At the PBEsol level, Co substituting for Ir in SrCaIr2Si2 (space group P4mm) (1 in 8) shows a density of states within about 0.4 eV of the Fermi level of 0.501 states/eV per atom.